Calculations on BiIn2Te4 [P4/nnc, tetragonal] with r2SCAN with spin–orbit coupling (remark: The undoped crystal's own electrons and holes change the coefficient by 10 μV/K or more up to 10¹⁸ per cm³ at 900 K, and the second set's often at heavier doping and lower temperature too. Those values hang on the gap, and on giving electrons and holes the same relaxation time. r2SCAN usually makes a gap too narrow. HSE06 gives these bands a gap of 1.17 eV) yield an intrinsic Seebeck coefficient along the a axis at 600 K of 681 μV/K, an intrinsic Seebeck coefficient along the a axis at 900 K of 466 μV/K, an undoped thermopower at 600 K with ∇T along c of 331 μV/K and an undoped thermopower at 900 K with ∇T along c of 198 μV/K.
With DFT (r2SCAN), we obtain for Ta2Ni3S8 [Pbam, orthorhombic] (at 600 K) a frequency at 50% cumulative lattice thermal conductivity for 100 nm grains of 76 cm-1 and a frequency at 90% cumulative lattice thermal conductivity for 100 nm grains of 163 cm-1.